Compound, Space group, Method, Spin polarisation at Fermi level [%]
Ag2NiF6, P42/mnm, r2SCAN+U, -100